Compound, System, Method, Remark, Formation energy at the most stable site (charge 0) [eV]
V_O in low-density a-InGaZnO4 (5.53 g/cm³), "simulation cell of 168 atoms, sample ID 5, Fermi level at the conduction band bottom, energies vs. ½O2", HSE06 (relaxed in HSE06), a learned potential made the glass; not checked against measurements, 2.54